HISS predicts that Y2Ni3IrGe4 in P-4m2 has a density of states within about 0.4 eV of the Fermi level of 0.309 states/eV per atom.
HISS gives a neutral vacant antimony site (5-fold site) in Sr2YRh4Sb3 (strontium yttrium rhodium antimonide) in P-4m2 (supercell size: 30 atoms) a density of states within about 0.4 eV of the Fermi level of 0.432 states/eV per atom.
GGA-PBEsol gives a neutral Sn vacancy (site 2 of 5) in Sn5Ge4Si in Cm (30-atom cell) a density of states within about 0.4 eV of the Fermi level of 0.260 states/eV per atom.
DFT-LDA gives the Ca-Y-Cu-Al compound CaY2Cu2Al7 in R-3m a density of states within about 0.4 eV of the Fermi level of 0.411 states/eV per atom.
GGA-PBEsol predicts that Ir6Te15Se in P-1 (far pair) has a density of states within about 0.4 eV of the Fermi level of 0.328 states/eV per atom and an interaction energy of the pair (negative for attraction) of 0.001 eV.
GGA-PBEsol gives Sr5Ir3O12 in P-62m a density of states within about 0.4 eV of the Fermi level of 0.517 states/eV per atom.
DFT-LDA predicts that a neutral magnesium-on-zinc antisite in Mg-La-Zn compound MgLa4Zn in P4/mmm (supercell size: 24 atoms) has a density of states within about 0.4 eV of the Fermi level of 1.153 states/eV per atom.
N12 gives the Sr-In compound Sr5In3 in Fmmm a density of states within about 0.4 eV of the Fermi level of 1.051 states/eV per atom.